Calculated properties

crystal & symmetry & case & method & remark & result \\
\hline
4Hc-TaSe$_2$ & - & Ge on the Se site (site 2 of 4), 12.5% Ge doping & optB88-vdW & - & average DOS within approximately ±0.4 eV of the Fermi level 0.624 states/eV per atom \\
Sr$_2$Bi$_2$O$_7$ & Imma & - & HSE & - & calculated largest E$_g$ near the Fermi energy 1.800 eV; calculated electronic gap between occupied and empty levels 1.800 eV \\
Sr$_2$H$_3$B$_5$O$_{11}$ & C2 & N on the O site (site 6 of 6), substituted fraction x = 1/22 & HSE & - & calculated largest E$_g$ near the Fermi energy 3.508 eV; calculated electronic gap between occupied and empty levels 3.056 eV; M$_{tot}$ per cell 1 Bohr magnetons; largest local spin magnetic moment μ$_{spin}$ 0.477 Bohr magnetons \\
TiRu$_3$Al$_2$(010) & Cmmm & thickness t = 19.0 Å & GGA-PBEsol & - & calculated band-gap energy 0.00 eV \\
Ti$_2$NbCN$_2$ & I4/mmm & neutral C-site vacancy, 30-site supercell, all Δμ = 0 relative to the elemental phases & r²SCAN & - & formation enthalpy 0.69 eV \\
GeAs$_2$Te$_4$ & R-3m & - & TASK & - & calculated direct band gap 0.433 eV \\
Sc2Hf3N4 & P-3m1 & - & PET-OMAD-S (machine-learned potential) & without LO-TO splitting & ω$_{max}$(Γ) 570 cm⁻¹ \\
HPb$_2$PF$_{10}$ & P-1 & Sb on the Pb site, substituted fraction x = 1/4 & HSE & doubtful: it includes the strain energy of another functional's geometry & energy of substitution 2.79 eV \\
Sc$_3$AuO$_6$ & P-1 & - & r²SCAN & - & calculated direct band gap 2.385 eV \\
SrMg$_2$As$_2$(10-11) & P-3m1 & thickness t = 13.5 Å & rSCAN & - & electron affinity 2.25 eV \\
Mg$_8$Bi(100) & I4/mmm & thickness t = 14.6 Å & MS-PBEl & - & workfunction 3.38 eV \\
Ti4Rh5Al & P4/mmm & (110) surface, 8.2 Å film & BEEF-vdW & - & calculated band-gap energy 0.00 eV \\
Pd$_6$Cu$_5$Ge & - & (010) film, roughly 13 angstroms thick, using the ordered phase's crystallographic axes, outermost copper atoms replaced by platinum & HSE & - & average DOS within approximately ±0.2 eV of the Fermi level 0.334 states/eV per atom \\
Sr2CaRuO6 & Fm-3m & - & DFT-LDA & not the ground state; doubtful & cell volume per atom 13.1 Å^3/atom \\
CrAu8 & I4/mmm & Pd substituting for Au (next to 10 Au and 2 Cr), 1 in 24 & r²SCAN+rVV10 & doubtful & M$_{tot}$ per cell 13.73 Bohr magnetons \\
CrNiP(010) & Pnma & thickness t = 7.0 Å & GGA-PBEsol & not the ground state & γ$_{surf}$ 2.25 J m⁻² \\